Task: estimate the DFT-r2SCAN result for Sn3Ba2O8 (C2/m).
Answer: maximum directional lattice thermal conductivity at 300 K from the Boltzmann transport equation with r2SCAN 8.08 W/mK

Q: What does r²SCAN+rVV10 give for InCuTeS (I212121)?
A: The maximum directional lattice thermal conductivity at 300 K from the Boltzmann transport equation with r2SCAN is 6.07 W/mK.

Task: estimate the DFT-r2SCAN result for ZnLa2BaO5 (I4/mcm).
Answer: maximum directional lattice thermal conductivity at 300 K from the Boltzmann transport equation with r2SCAN 2.79 W/mK

Q: What does DFT-r2SCAN give for phenakite-type Li2SeO4?
A: The maximum directional lattice thermal conductivity at 300 K from the Boltzmann transport equation with r2SCAN is 5.61 W/mK.

Q: What does DFT-r2SCAN give for Sc2GeTe4 (C2/m) (temperature: 300)?
A: The maximum directional lattice thermal conductivity at 300 K from the Boltzmann transport equation with r2SCAN is 1.29 W/mK, the isotopically pure average lattice thermal conductivity at 300 K (r2SCAN, BTE) is 0.96 W/mK, the relative weight of four-phonon processes in the scattering of heat-conducting phonons at 300 K (r2SCAN Boltzmann transport) is 19.6 %, the r2SCAN BTE mean free path Λ_50 at 50% thermal conductivity accumulation at 300 K is 10.5 nm, the r2SCAN-BTE κ_l ∥ a at 300 K is 0.67 W/mK and the component of the lattice thermal conductivity tensor along b at 300 K (DFT-r2SCAN, BTE) is 1.29 W/mK.

Task: estimate the r²SCAN+rVV10 result for ordered Mg0.25Cd0.75S (P-43m).
Answer: maximum directional lattice thermal conductivity at 300 K from the Boltzmann transport equation with r2SCAN 7.79 W/mK

Q: What does DFT-r2SCAN give for SnZr3O8 (P1) (temperature: 300, grain: 20)?
A: The maximum directional lattice thermal conductivity at 300 K from the Boltzmann transport equation with r2SCAN is 7.54 W/mK, the isotopically pure average lattice thermal conductivity at 300 K (r2SCAN, BTE) is 6.80 W/mK, the relative weight of four-phonon processes in the scattering of heat-conducting phonons at 300 K (r2SCAN Boltzmann transport) is 4.1 %, the r2SCAN BTE mean free path Λ_50 at 50% thermal conductivity accumulation at 300 K is 34.5 nm, the r2SCAN-BTE κ_l ∥ a at 300 K is 7.44 W/mK and the component of the lattice thermal conductivity tensor along b at 300 K (DFT-r2SCAN, BTE) is 6.69 W/mK.

Q: What does DFT-r2SCAN give for HfBa2O4 (I4/mmm)?
A: The maximum directional lattice thermal conductivity at 300 K from the Boltzmann transport equation with r2SCAN is 5.01 W/mK.

Q: What does r²SCAN+rVV10 give for Sr3Se2S (Cc)?
A: The maximum directional lattice thermal conductivity at 300 K from the Boltzmann transport equation with r2SCAN is 2.54 W/mK.

Q: What does DFT-r2SCAN give for Sn2Zn3O7 (Cmc21)?
A: The maximum directional lattice thermal conductivity at 300 K from the Boltzmann transport equation with r2SCAN is 6.08 W/mK.

Q: What does DFT-r2SCAN give for AlZnAsSe (R3m)?
A: The maximum directional lattice thermal conductivity at 300 K from the Boltzmann transport equation with r2SCAN is 19.31 W/mK and the increase in κ_L from natural abundance to isotopically pure at 300 K in r2SCAN is 4.5 %.

Task: estimate the r²SCAN+rVV10 result for MgCd4Se5 (I-4).
Answer: maximum directional lattice thermal conductivity at 300 K from the Boltzmann transport equation with r2SCAN 4.50 W/mK

Q: What does DFT-r2SCAN give for Zn2SnS4 (I-4) (temperature: 300)?
A: The maximum directional lattice thermal conductivity at 300 K from the Boltzmann transport equation with r2SCAN is 9.80 W/mK, the isotopically pure average lattice thermal conductivity at 300 K (r2SCAN, BTE) is 10.04 W/mK, the relative weight of four-phonon processes in the scattering of heat-conducting phonons at 300 K (r2SCAN Boltzmann transport) is 7.8 %, the r2SCAN BTE mean free path Λ_50 at 50% thermal conductivity accumulation at 300 K is 128.4 nm, the r2SCAN-BTE κ_l ∥ a at 300 K is 9.57 W/mK and the component of the lattice thermal conductivity tensor along b at 300 K (DFT-r2SCAN, BTE) is 9.57 W/mK.

Task: estimate the r²SCAN+rVV10 result for BaTl2Te2 (R-3m).
Answer: maximum directional lattice thermal conductivity at 300 K from the Boltzmann transport equation with r2SCAN 1.21 W/mK

Task: estimate the DFT-r2SCAN result for Hf3Ca2O8 (C2/m).
Answer: maximum directional lattice thermal conductivity at 300 K from the Boltzmann transport equation with r2SCAN 9.02 W/mK

Task: estimate the DFT-r2SCAN result for chalcopyrite MgSiAs2.
Answer: maximum directional lattice thermal conductivity at 300 K from the Boltzmann transport equation with r2SCAN 21.45 W/mK and proportion of κ_lat remaining with grain-boundary scattering in 50 nm grains at 300 K (r²SCAN meta-GGA) 29.4 %

Task: estimate the DFT-r2SCAN result for sulvanite-type NbCu3Te4.
Answer: maximum directional lattice thermal conductivity at 300 K from the Boltzmann transport equation with r2SCAN 5.01 W/mK

Q: What does DFT-r2SCAN give for spinel SnInCuS4 (Imma)?
A: The maximum directional lattice thermal conductivity at 300 K from the Boltzmann transport equation with r2SCAN is 4.26 W/mK.

Task: estimate the DFT-r2SCAN result for Mg2NaF5 (Cmcm).
Answer: maximum directional lattice thermal conductivity at 300 K from the Boltzmann transport equation with r2SCAN 5.85 W/mK

Q: What does r²SCAN+rVV10 give for ordered MgTe0.25Se0.75 (R3m)?
A: The maximum directional lattice thermal conductivity at 300 K from the Boltzmann transport equation with r2SCAN is 13.59 W/mK.

Task: estimate the DFT-r2SCAN result for YKTe2 (R-3m).
Answer: maximum directional lattice thermal conductivity at 300 K from the Boltzmann transport equation with r2SCAN 3.82 W/mK

Q: What does DFT-r2SCAN give for wurtz-stannite HgCu2SiSe4?
A: The maximum directional lattice thermal conductivity at 300 K from the Boltzmann transport equation with r2SCAN is 1.43 W/mK.

Task: estimate the DFT-r2SCAN result for alpha-FeP4 (P21/c).
Answer: maximum directional lattice thermal conductivity at 300 K from the Boltzmann transport equation with r2SCAN 37.97 W/mK

Q: What does DFT-r2SCAN give for Ru2Ge3 (Pbcn)?
A: The maximum directional lattice thermal conductivity at 300 K from the Boltzmann transport equation with r2SCAN is 3.19 W/mK and the proportion of κ_lat remaining with grain-boundary scattering in 50 nm grains at 300 K (r²SCAN meta-GGA) is 66.7 %.

Task: estimate the DFT-r2SCAN result for Mg2BaP2 (P-3m1).
Answer: maximum directional lattice thermal conductivity at 300 K from the Boltzmann transport equation with r2SCAN 7.11 W/mK

Q: What does DFT-r2SCAN give for bridgmanite (MgSiO3)?
A: The maximum directional lattice thermal conductivity at 300 K from the Boltzmann transport equation with r2SCAN is 16.09 W/mK.

Q: What does DFT-r2SCAN give for Be2MgTe3 (Cc)?
A: The maximum directional lattice thermal conductivity at 300 K from the Boltzmann transport equation with r2SCAN is 15.77 W/mK.

Q: What does DFT-r2SCAN give for Y2ZrO5 (C2/m) (temperature: 300)?
A: The maximum directional lattice thermal conductivity at 300 K from the Boltzmann transport equation with r2SCAN is 4.60 W/mK, the isotopically pure average lattice thermal conductivity at 300 K (r2SCAN, BTE) is 3.66 W/mK, the relative weight of four-phonon processes in the scattering of heat-conducting phonons at 300 K (r2SCAN Boltzmann transport) is 13.0 %, the r2SCAN BTE mean free path Λ_50 at 50% thermal conductivity accumulation at 300 K is 23.2 nm, the r2SCAN-BTE κ_l ∥ a at 300 K is 3.47 W/mK and the component of the lattice thermal conductivity tensor along b at 300 K (DFT-r2SCAN, BTE) is 4.60 W/mK.

Q: What does r²SCAN+rVV10 give for Pt3Cs2Se4 (Fmmm)?
A: The maximum directional lattice thermal conductivity at 300 K from the Boltzmann transport equation with r2SCAN is 2.89 W/mK.

Q: What does DFT-r2SCAN give for HgCu2SiSe3S (Cm)?
A: The maximum directional lattice thermal conductivity at 300 K from the Boltzmann transport equation with r2SCAN is 1.43 W/mK.

Task: estimate the DFT-r2SCAN result for VLi3S4 (P-43m).
Answer: maximum directional lattice thermal conductivity at 300 K from the Boltzmann transport equation with r2SCAN 2.59 W/mK

Task: estimate the r²SCAN+rVV10 result for HgCu2SiTe4 (I-42m).
Answer: maximum directional lattice thermal conductivity at 300 K from the Boltzmann transport equation with r2SCAN 2.80 W/mK